Relaxed structures from a DFT study of Ge on Ga's site at the As core of the Lomer edge dislocation in GaAs (F-43m)

They can include metastable forms and reference structures, such as a clean host or a free molecule. Learned potentials proposed many of the starting structures, and made any amorphous part.

The defect in the dipole's cell (As280Ga279Ge, charge +1), relaxed in r2SCAN:
560
Lattice="19.9079 -20.1493 -2.0116 19.9108 20.1493 1.9971 0 0 16.0337" pbc="T T T"
Ga 19.949 -18.004 -0.007
As 22.042 -16.565 -0.009
As 18.071 -16.512 -0.008
Ga 24.431 -12.284 -0.009
Ga 20.439 -12.25 -0.008
Ga 16.545 -12.141 -0.006
Ga 12.631 -11.978 -0.005
As 26.511 -10.884 -0.01
As 18.532 -10.753 -0.007
As 22.452 -10.812 -0.009
As 10.615 -10.675 -0.004
As 14.637 -10.679 -0.006
Ga 8.632 -6.673 -0.003
Ga 12.596 -6.675 -0.005
Ga 16.495 -6.565 -0.006
Ga 20.364 -6.476 -0.009
Ga 24.374 -6.472 -0.009
Ga 28.472 -6.382 -0.01
Ga 32.592 -6.385 -0.013
As 10.614 -5.361 -0.004
As 6.728 -5.223 -0.003
As 14.501 -5.225 -0.005
As 18.352 -5.037 -0.008
As 22.316 -5.026 -0.009
As 26.356 -4.978 -0.011
As 34.699 -4.978 -0.013
As 30.533 -4.861 -0.014
Ga 9.398 -1.236 -0.005
Ga 11.832 -1.241 -0.004
Ga 5.553 -0.822 -0.002
Ga 15.668 -0.823 -0.007
Ga 1.542 -0.742 -0.001
Ga 19.673 -0.748 -0.009
Ga 23.693 -0.701 0.002
Ga 37.328 -0.699 -0.014
Ga 27.874 -0.645 0.002
Ga 33.244 -0.625 -0.014
As 19.555 -19.404 1.997
Ga 18.292 -15.096 1.997
Ga 22.257 -15.142 1.996
As 20.328 -13.673 1.996
As 24.345 -13.737 1.995
As 16.477 -13.519 1.998
Ga 18.529 -9.36 1.997
Ga 22.452 -9.368 1.995
Ga 26.5 -9.396 1.994
Ga 10.614 -9.331 2
Ga 14.625 -9.333 1.998
As 8.607 -8.015 2.001
As 12.623 -8.017 1.999
As 16.577 -7.934 1.998
As 20.47 -7.898 1.996
As 24.463 -7.93 1.994
As 28.513 -7.877 1.993
Ga 10.614 -4.029 2
Ga 6.845 -3.862 2.001
Ga 14.383 -3.866 1.999
Ga 18.152 -3.627 1.997
Ga 22.119 -3.6 1.996
Ga 26.218 -3.53 1.994
Ga 34.842 -3.525 1.992
Ga 30.562 -3.379 1.993
As 8.791 -2.511 1.999
As 12.438 -2.513 2.001
As 5.121 -2.213 2.003
As 16.105 -2.213 1.997
As 20.041 -2.148 1.997
As 24.052 -2.119 1.996
As 36.997 -2.118 1.99
As 28.238 -2.05 1.995
As 32.84 -2.026 1.992
Ga 8.18 1.909 2.002
Ga 13.047 1.909 1.998
Ga 4.052 2.098 2.004
Ga 17.18 2.094 1.997
Ga 21.179 2.117 1.996
Ge 25.134 2.224 1.994
Ga 35.923 2.206 1.99
Ga 28.808 2.647 1.994
Ga 32.257 2.683 1.993
As 10.616 3.106 2
As 6.239 3.467 2.002
As 14.995 3.465 1.998
As 19.106 3.582 1.997
As 23.054 3.641 1.996
As 26.793 3.934 1.994
As 34.28 3.933 1.992
As 30.513 4.275 1.993
Ga 8.6 7.717 2.001
Ga 12.634 7.716 1.999
Ga 16.711 7.863 1.998
Ga 20.703 7.903 1.997
Ga 24.596 8.019 1.995
Ga 28.51 8.174 1.994
As 10.617 9.242 2
As 14.632 9.263 1.999
As 18.689 9.334 1.998
As 22.609 9.399 1.995
As 26.505 9.474 1.995
Ga 24.645 13.588 1.995
Ga 16.771 13.678 1.999
Ga 20.777 13.675 1.997
As 18.826 15.122 1.997
As 22.787 15.113 1.996
Ga 19.951 -18.004 4.001
As 22.044 -16.565 4
As 18.075 -16.512 4.001
Ga 24.43 -12.284 3.999
Ga 20.439 -12.25 4.001
Ga 16.545 -12.141 4.002
Ga 12.631 -11.979 4.003
As 26.511 -10.884 3.998
As 18.532 -10.753 4.002
As 22.452 -10.812 3.999
As 10.613 -10.678 4.001
As 14.637 -10.679 4.002
Ga 8.632 -6.673 4.005
Ga 12.595 -6.675 4.003
Ga 16.495 -6.566 4.002
Ga 20.364 -6.476 4.001
Ga 24.374 -6.472 3.998
Ga 28.472 -6.382 3.997
Ga 32.591 -6.385 3.997
As 10.614 -5.361 4.004
As 6.728 -5.223 4.005
As 14.502 -5.226 4.003
As 18.352 -5.037 4.001
As 22.316 -5.026 4
As 26.356 -4.978 3.999
As 34.699 -4.978 3.996
As 30.532 -4.86 4
Ga 9.395 -1.239 4.004
Ga 11.829 -1.239 4.005
Ga 5.552 -0.822 4.007
Ga 15.668 -0.824 4.002
Ga 1.542 -0.743 4.008
Ga 19.672 -0.749 4.002
Ga 23.69 -0.7 3.988
Ga 37.329 -0.699 3.995
Ga 27.869 -0.642 3.985
Ga 33.244 -0.626 3.998
As 7.748 0.529 4.006
As 13.476 0.529 4.003
As 3.676 0.695 4.008
As 17.546 0.694 4.003
As 21.567 0.743 4.008
As 25.601 0.826 4.005
As 35.433 0.818 3.995
As 29.292 1.341 4.009
As 31.78 1.342 3.998
Ga 10.615 4.631 4.004
Ga 6.401 4.909 4.006
Ga 14.829 4.907 4.003
Ga 18.88 5.004 4.004
Ga 22.856 5.066 4.033
Ga 26.67 5.313 4.027
Ga 34.375 5.305 3.996
Ga 30.529 5.574 4
As 8.581 6.213 4.005
As 12.651 6.212 4.003
As 16.795 6.409 4.002
As 20.811 6.472 3.998
As 24.665 6.639 4
As 28.516 6.83 3.992
As 32.536 6.835 3.995
Ga 10.62 10.744 4.004
Ga 14.646 10.752 4.003
Ga 18.691 10.782 4.002
Ga 22.613 10.794 4.001
Ga 26.516 10.821 4
As 16.681 12.218 4.003
As 24.564 12.218 3.999
As 12.634 12.27 4.004
As 20.672 12.25 4.001
Ga 22.984 16.525 4.001
Ga 19.017 16.553 4.002
As 21.095 18.002 4.001
As 19.556 -19.404 6.006
Ga 18.293 -15.095 6.005
Ga 22.258 -15.142 6.004
As 20.329 -13.672 6.005
As 24.346 -13.737 6.003
As 16.478 -13.518 6.007
Ga 18.529 -9.36 6.006
Ga 22.453 -9.367 6.003
Ga 26.5 -9.395 6.002
Ga 10.614 -9.333 6.007
Ga 14.625 -9.333 6.006
As 8.607 -8.016 6.009
As 12.622 -8.019 6.006
As 16.577 -7.934 6.006
As 20.47 -7.898 6.005
As 24.463 -7.928 6.003
As 28.512 -7.875 6.002
Ga 10.614 -4.029 6.008
Ga 6.845 -3.862 6.009
Ga 14.383 -3.866 6.008
Ga 18.154 -3.626 6.005
Ga 22.127 -3.59 6
Ga 26.218 -3.522 6
Ga 34.84 -3.524 6.001
Ga 30.543 -3.365 6.001
As 8.79 -2.511 6.009
As 12.438 -2.514 6.008
As 5.121 -2.214 6.011
As 16.106 -2.214 6.006
As 20.043 -2.147 6.006
As 24.06 -2.104 5.998
As 36.996 -2.118 5.999
As 28.221 -2.027 6.005
As 32.836 -2.026 6.001
Ga 8.18 1.909 6.01
Ga 13.042 1.909 6.007
Ga 4.053 2.098 6.012
Ga 17.168 2.097 6.008
Ga 21.171 2.146 6.014
Ga 25.107 2.238 6.024
Ga 35.928 2.206 5.999
Ga 28.798 2.68 6.014
Ga 32.265 2.68 6.005
As 10.614 3.106 6.009
As 6.239 3.468 6.01
As 14.986 3.466 6.008
As 19.087 3.584 6.009
As 23.047 3.641 6.019
As 26.774 3.931 6.014
As 34.286 3.933 6.001
As 30.529 4.275 6.004
Ga 8.6 7.717 6.009
Ga 12.634 7.716 6.008
Ga 16.71 7.864 6.007
Ga 20.704 7.901 6.007
Ga 24.597 8.016 6.011
Ga 28.509 8.169 6.001
As 10.617 9.242 6.009
As 14.631 9.263 6.007
As 18.689 9.334 6.005
As 22.609 9.397 6.003
As 26.505 9.472 6.003
Ga 24.645 13.588 6.004
Ga 16.771 13.678 6.007
Ga 20.777 13.675 6.006
As 18.826 15.122 6.006
As 22.787 15.112 6.005
Ga 19.952 -18.004 8.01
As 22.044 -16.565 8.008
As 18.075 -16.512 8.009
Ga 24.43 -12.284 8.008
Ga 20.44 -12.249 8.009
Ga 16.546 -12.14 8.011
Ga 12.632 -11.977 8.012
As 26.51 -10.883 8.007
As 18.533 -10.752 8.011
As 22.453 -10.811 8.008
As 10.617 -10.673 8.013
As 14.639 -10.678 8.011
Ga 8.633 -6.674 8.014
Ga 12.595 -6.677 8.011
Ga 16.495 -6.566 8.011
Ga 20.366 -6.472 8.007
Ga 24.375 -6.468 8.006
Ga 28.47 -6.378 8.005
Ga 32.588 -6.381 8.005
As 10.615 -5.362 8.012
As 6.728 -5.224 8.013
As 14.501 -5.227 8.011
As 18.351 -5.037 8.009
As 22.318 -5.021 8.006
As 26.355 -4.973 8.006
As 34.698 -4.978 8.005
As 30.528 -4.855 8.006
Ga 9.398 -1.236 8.012
Ga 11.832 -1.241 8.013
Ga 5.553 -0.822 8.015
Ga 15.669 -0.823 8.01
Ga 1.542 -0.743 8.016
Ga 19.68 -0.743 8.011
Ga 23.717 -0.696 8.009
Ga 37.328 -0.699 8.003
Ga 27.821 -0.62 8.007
Ga 33.242 -0.623 8.006
As 7.748 0.529 8.014
As 13.476 0.529 8.011
As 3.677 0.695 8.016
As 17.547 0.694 8.01
As 21.577 0.745 8.012
As 25.616 0.815 8.003
As 35.433 0.818 8.003
As 29.287 1.34 8.01
As 31.775 1.341 8.006
Ga 10.614 4.632 8.013
Ga 6.401 4.91 8.015
Ga 14.826 4.909 8.012
Ga 18.876 5.01 8.013
Ga 22.842 5.066 8.021
Ga 26.68 5.314 8.016
Ga 34.376 5.307 8.005
Ga 30.53 5.579 8.008
As 8.58 6.213 8.014
As 12.649 6.213 8.012
As 16.79 6.411 8.011
As 20.805 6.479 8.012
As 24.663 6.632 8.009
As 28.519 6.837 8.007
As 32.538 6.837 8.005
Ga 10.618 10.745 8.013
Ga 14.645 10.753 8.012
Ga 18.69 10.782 8.01
Ga 22.612 10.793 8.009
Ga 26.516 10.819 8.008
As 16.68 12.218 8.011
As 20.671 12.25 8.009
As 24.565 12.217 8.007
As 12.633 12.271 8.013
Ga 22.983 16.525 8.009
Ga 19.016 16.553 8.01
As 21.095 18.001 8.009
As 19.556 -19.404 10.014
Ga 18.293 -15.095 10.013
Ga 22.258 -15.142 10.013
As 20.329 -13.672 10.013
As 24.346 -13.737 10.012
As 16.478 -13.518 10.015
Ga 18.531 -9.358 10.015
Ga 22.453 -9.365 10.012
Ga 26.499 -9.393 10.011
Ga 10.614 -9.333 10.018
Ga 14.626 -9.333 10.016
As 8.607 -8.016 10.018
As 12.622 -8.018 10.017
As 16.577 -7.933 10.015
As 20.471 -7.894 10.013
As 24.463 -7.926 10.011
As 28.511 -7.874 10.01
Ga 10.614 -4.029 10.017
Ga 6.845 -3.862 10.017
Ga 14.383 -3.866 10.016
Ga 18.153 -3.625 10.013
Ga 22.124 -3.594 10.012
Ga 26.217 -3.519 10.011
Ga 34.838 -3.523 10.009
Ga 30.536 -3.361 10.01
As 8.79 -2.511 10.016
As 12.438 -2.514 10.018
As 5.121 -2.214 10.019
As 16.105 -2.214 10.014
As 20.042 -2.148 10.014
As 24.054 -2.114 10.012
As 36.995 -2.118 10.007
As 28.221 -2.024 10.011
As 32.834 -2.025 10.009
Ga 8.18 1.909 10.019
Ga 13.042 1.909 10.015
Ga 4.053 2.098 10.02
Ga 17.17 2.098 10.014
Ga 21.18 2.149 10.013
Ga 25.123 2.212 10.012
Ga 35.928 2.206 10.007
Ga 28.795 2.682 10.01
Ga 32.264 2.681 10.009
As 10.613 3.106 10.017
As 6.239 3.467 10.019
As 14.987 3.466 10.015
As 19.089 3.584 10.014
As 23.06 3.637 10.013
As 26.771 3.93 10.01
As 34.285 3.932 10.009
As 30.529 4.276 10.01
Ga 8.599 7.717 10.018
Ga 12.632 7.717 10.016
Ga 16.708 7.866 10.015
Ga 20.698 7.906 10.013
Ga 24.596 8.014 10.012
Ga 28.513 8.175 10.011
As 10.616 9.243 10.017
As 14.629 9.264 10.016
As 18.685 9.338 10.015
As 22.608 9.397 10.012
As 26.504 9.472 10.011
Ga 24.645 13.587 10.011
Ga 16.77 13.678 10.016
Ga 20.776 13.674 10.014
As 18.826 15.122 10.014
As 22.787 15.112 10.013
Ga 19.951 -18.004 12.018
As 22.044 -16.565 12.017
As 18.075 -16.512 12.017
Ga 24.43 -12.284 12.016
Ga 20.439 -12.249 12.017
Ga 16.546 -12.141 12.019
Ga 12.631 -11.979 12.02
As 26.511 -10.883 12.015
As 18.532 -10.753 12.018
As 22.453 -10.811 12.016
As 10.613 -10.677 12.023
As 14.637 -10.679 12.02
Ga 8.633 -6.673 12.022
Ga 12.596 -6.675 12.02
Ga 16.495 -6.565 12.019
Ga 20.366 -6.472 12.019
Ga 24.375 -6.468 12.016
Ga 28.47 -6.378 12.015
Ga 32.588 -6.381 12.014
As 10.614 -5.361 12.021
As 6.728 -5.223 12.022
As 14.502 -5.225 12.02
As 18.352 -5.037 12.018
As 22.318 -5.021 12.019
As 26.355 -4.973 12.015
As 34.698 -4.977 12.013
As 30.528 -4.855 12.013
Ga 9.396 -1.238 12.021
Ga 11.829 -1.239 12.021
Ga 5.553 -0.822 12.023
Ga 15.669 -0.823 12.018
Ga 1.542 -0.743 12.024
Ga 19.68 -0.743 12.016
Ga 23.716 -0.695 12.015
Ga 37.328 -0.699 12.011
Ga 27.821 -0.62 12.014
Ga 33.243 -0.623 12.012
As 7.748 0.529 12.023
As 13.476 0.529 12.019
As 3.677 0.695 12.024
As 17.547 0.694 12.017
As 21.576 0.745 12.014
As 25.616 0.816 12.022
As 35.433 0.818 12.011
As 29.287 1.34 12.01
As 31.775 1.34 12.012
Ga 10.614 4.632 12.021
Ga 6.401 4.91 12.023
Ga 14.826 4.909 12.019
Ga 18.876 5.01 12.015
Ga 22.842 5.066 12.005
Ga 26.68 5.314 12.005
Ga 34.376 5.307 12.012
Ga 30.53 5.579 12.012
As 8.58 6.213 12.022
As 12.649 6.213 12.02
As 16.79 6.411 12.019
As 20.806 6.479 12.016
As 24.663 6.632 12.014
As 28.519 6.837 12.014
As 32.538 6.837 12.013
Ga 10.618 10.747 12.021
Ga 14.644 10.754 12.02
Ga 18.69 10.782 12.02
Ga 22.612 10.793 12.016
Ga 26.516 10.82 12.015
As 16.68 12.218 12.021
As 24.564 12.217 12.016
As 12.632 12.273 12.021
As 20.671 12.25 12.018
Ga 22.983 16.525 12.017
Ga 19.016 16.553 12.019
As 21.095 18.001 12.018
As 19.555 -19.404 14.022
Ga 18.292 -15.096 14.022
Ga 22.257 -15.142 14.021
As 20.328 -13.672 14.021
As 24.346 -13.737 14.02
As 16.477 -13.518 14.023
Ga 18.529 -9.36 14.023
Ga 22.453 -9.367 14.02
Ga 26.5 -9.395 14.019
Ga 10.614 -9.331 14.025
Ga 14.626 -9.333 14.024
As 8.607 -8.015 14.026
As 12.623 -8.017 14.024
As 16.577 -7.934 14.023
As 20.47 -7.898 14.021
As 24.463 -7.928 14.019
As 28.512 -7.875 14.018
Ga 10.614 -4.029 14.025
Ga 6.845 -3.862 14.026
Ga 14.383 -3.865 14.024
Ga 18.154 -3.626 14.021
Ga 22.127 -3.59 14.025
Ga 26.218 -3.523 14.021
Ga 34.84 -3.524 14.017
Ga 30.544 -3.365 14.018
As 8.791 -2.511 14.026
As 12.438 -2.513 14.025
As 5.121 -2.213 14.028
As 16.106 -2.213 14.023
As 20.043 -2.147 14.021
As 24.06 -2.105 14.026
As 36.996 -2.118 14.016
As 28.221 -2.027 14.016
As 32.836 -2.026 14.016
Ga 8.18 1.909 14.027
Ga 13.042 1.909 14.023
Ga 4.053 2.098 14.029
Ga 17.168 2.097 14.019
Ga 21.172 2.146 14.012
Ga 25.107 2.238 14.001
Ga 35.928 2.206 14.014
Ga 28.798 2.681 14.006
Ga 32.265 2.68 14.013
As 10.614 3.106 14.025
As 6.239 3.468 14.027
As 14.986 3.466 14.023
As 19.087 3.584 14.019
As 23.047 3.641 14.006
As 26.774 3.931 14.007
As 34.285 3.933 14.016
As 30.529 4.276 14.016
Ga 8.6 7.717 14.026
Ga 12.633 7.716 14.025
Ga 16.71 7.864 14.023
Ga 20.704 7.901 14.02
Ga 24.597 8.017 14.012
Ga 28.509 8.169 14.019
As 10.617 9.242 14.025
As 14.631 9.263 14.024
As 18.689 9.334 14.025
As 22.609 9.397 14.021
As 26.505 9.473 14.02
Ga 24.645 13.588 14.019
Ga 16.77 13.679 14.024
Ga 20.776 13.675 14.022
As 18.826 15.122 14.023
As 22.787 15.112 14.021
As 7.748 0.529 16.031
As 13.477 0.529 16.027
As 3.677 0.695 16.033
As 17.547 0.694 16.024
As 21.57 0.743 16.017
As 25.602 0.825 16.019
As 35.432 0.818 16.019
As 29.292 1.342 16.011
As 31.78 1.342 16.02
Ga 10.615 4.631 16.029
Ga 6.401 4.91 16.031
Ga 14.829 4.907 16.028
Ga 18.88 5.004 16.024
Ga 22.856 5.067 15.993
Ga 26.67 5.314 15.994
Ga 34.375 5.306 16.021
Ga 30.529 5.574 16.019
As 8.581 6.213 16.03
As 12.651 6.212 16.029
As 16.795 6.409 16.028
As 20.811 6.472 16.03
As 24.665 6.639 16.023
As 28.516 6.83 16.028
As 32.536 6.835 16.022
Ga 10.619 10.745 16.03
Ga 14.645 10.753 16.028
Ga 18.69 10.782 16.027
Ga 22.613 10.794 16.024
Ga 26.515 10.821 16.023
As 16.68 12.218 16.028
As 24.564 12.218 16.024
As 12.633 12.271 16.028
As 20.672 12.25 16.026
Ga 22.984 16.525 16.026
Ga 19.016 16.553 16.027
As 21.095 18.002 16.026
